{"formula": "NiPdSi2", "sg": "P2_1, no. 4", "case": "(100) surface plane, d_slab = 13.5 Å", "xc": "PBEsol", "surface energy [J/m^2]": 1.1}
{"formula": "LiCuS", "sg": "P42/mmc", "case": "(101) surface, 9.5 Å film", "xc": "r2SCAN", "surface energy [J/m^2]": 0.3}